Calculated properties

- Sr2Pd (Pnma): r2SCAN absorption cross section per unit volume of a small sphere in water from 400 to 700 nm 34 μm²/μm³, absorption cross section per unit volume of a small sphere in water from 700 to 1350 nm 6.0 μm²/μm³
- CeTcSi (#62): r2SCAN absorption cross section per unit volume of a small sphere in water from 400 to 700 nm 12 μm²/μm³, absorption cross section per unit volume of a small sphere in water from 700 to 1350 nm 3.4 μm²/μm³
- Ti3NiRhIrGa3 (#174): r2SCAN absorption cross section per unit volume of a small sphere in water from 400 to 700 nm 9.8 μm²/μm³, absorption cross section per unit volume of a small sphere in water from 700 to 1350 nm 2.7 μm²/μm³
- RuRh5Pt2 (I4/mmm): r2SCAN absorption cross section per unit volume of a small sphere in water from 400 to 700 nm 6.6 μm²/μm³, absorption cross section per unit volume of a small sphere in water from 700 to 1350 nm 1.4 μm²/μm³
- ScCuIn5 (P4/mmm): r2SCAN absorption cross section per unit volume of a small sphere in water from 400 to 700 nm 11 μm²/μm³, absorption cross section per unit volume of a small sphere in water from 700 to 1350 nm 3.7 μm²/μm³
- ordered BaAu3Ga0.5Al0.5 (#12): r2SCAN absorption cross section per unit volume of a small sphere in water from 400 to 700 nm 25 μm²/μm³, absorption cross section per unit volume of a small sphere in water from 700 to 1350 nm 5.9 μm²/μm³
- Sc4PdAgGa2 (#166): r2SCAN absorption cross section per unit volume of a small sphere in water from 400 to 700 nm 19 μm²/μm³, absorption cross section per unit volume of a small sphere in water from 700 to 1350 nm 9.9 μm²/μm³
- Cs3Tl2Br5Cl2 (#139): r2SCAN+rVV10 absorption cross section per unit volume of a small sphere in water from 400 to 700 nm 6.5 μm²/μm³, absorption cross section per unit volume of a small sphere in water from 700 to 1350 nm 18 μm²/μm³
- ZnGa8 (#139): r2SCAN absorption cross section per unit volume of a small sphere in water from 400 to 700 nm 3.0 μm²/μm³, absorption cross section per unit volume of a small sphere in water from 700 to 1350 nm 0.53 μm²/μm³
- YMgRh (#189): r2SCAN absorption cross section per unit volume of a small sphere in water from 400 to 700 nm 16 μm²/μm³, absorption cross section per unit volume of a small sphere in water from 700 to 1350 nm 4.6 μm²/μm³
- AcMgPtZn2 (#44): r2SCAN absorption cross section per unit volume of a small sphere in water from 400 to 700 nm 23 μm²/μm³, absorption cross section per unit volume of a small sphere in water from 700 to 1350 nm 3.5 μm²/μm³
- Sr3Rh2Au2Ge4 (#71): r2SCAN absorption cross section per unit volume of a small sphere in water from 400 to 700 nm 22 μm²/μm³, absorption cross section per unit volume of a small sphere in water from 700 to 1350 nm 6.5 μm²/μm³
- Fe2Ga3 (#164): r2SCAN absorption cross section per unit volume of a small sphere in water from 400 to 700 nm 13 μm²/μm³, absorption cross section per unit volume of a small sphere in water from 700 to 1350 nm 4.7 μm²/μm³
- Y4Ni2Ge4Bi (#12): r2SCAN absorption cross section per unit volume of a small sphere in water from 400 to 700 nm 15 μm²/μm³, absorption cross section per unit volume of a small sphere in water from 700 to 1350 nm 5.4 μm²/μm³
- Sr3Pt4Si2 (#12): r2SCAN absorption cross section per unit volume of a small sphere in water from 400 to 700 nm 20 μm²/μm³, absorption cross section per unit volume of a small sphere in water from 700 to 1350 nm 6.1 μm²/μm³
- Sc3Au5 (#189): r2SCAN absorption cross section per unit volume of a small sphere in water from 400 to 700 nm 21 μm²/μm³, absorption cross section per unit volume of a small sphere in water from 700 to 1350 nm 6.9 μm²/μm³
- TcPt3 (#139): r2SCAN absorption cross section per unit volume of a small sphere in water from 400 to 700 nm 7.7 μm²/μm³, absorption cross section per unit volume of a small sphere in water from 700 to 1350 nm 1.7 μm²/μm³
- ThOs2Ge2 (#139): r2SCAN absorption cross section per unit volume of a small sphere in water from 400 to 700 nm 10 μm²/μm³, absorption cross section per unit volume of a small sphere in water from 700 to 1350 nm 8.2 μm²/μm³
- OsSi2 (#12): r2SCAN absorption cross section per unit volume of a small sphere in water from 400 to 700 nm 2.4 μm²/μm³, absorption cross section per unit volume of a small sphere in water from 700 to 1350 nm 0.84 μm²/μm³
- Ta4InAlC2 (P-6m2): r2SCAN absorption cross section per unit volume of a small sphere in water from 400 to 700 nm 12 μm²/μm³, absorption cross section per unit volume of a small sphere in water from 700 to 1350 nm 5.5 μm²/μm³
- Fe6AlSi (#123): r2SCAN absorption cross section per unit volume of a small sphere in water from 400 to 700 nm 15 μm²/μm³, absorption cross section per unit volume of a small sphere in water from 700 to 1350 nm 3.6 μm²/μm³
- Nb2CS2 (#166): r2SCAN+rVV10 absorption cross section per unit volume of a small sphere in water from 400 to 700 nm 11 μm²/μm³, absorption cross section per unit volume of a small sphere in water from 700 to 1350 nm 11 μm²/μm³
- Sr4Mg3Ir2 (#12): r2SCAN absorption cross section per unit volume of a small sphere in water from 400 to 700 nm 28 μm²/μm³, absorption cross section per unit volume of a small sphere in water from 700 to 1350 nm 7.5 μm²/μm³
- TiPd8Ge2 (#12): r2SCAN absorption cross section per unit volume of a small sphere in water from 400 to 700 nm 13 μm²/μm³, absorption cross section per unit volume of a small sphere in water from 700 to 1350 nm 3.9 μm²/μm³